As measured, Sc (P63/mmc) at ambient pressure has a band gap of 0 eV (a metal, no gap).
Q: What does PBE give for hcp scandium in P6<sub>3</sub>/mmc (under 4 GPa)?
A: The calculated bandgap is 0.00 eV.